First-principles data

We ran r²SCAN+rVV10 on an F atom (bonded to Zr of the surface) of reacted hexafluorobutadiene (split into C4F4 (on O and Zr) and 2 × F (on Zr)) on bare monoclinic-phase ZrO2 (-111) substrate (coverage = 0.75/nm2) (remark: other products may be lower) and found that its bond length F-Zr (to the surface) is 1.94 Å and its height above the adsorbate-free surface's top heavy atom is 1.1 Å.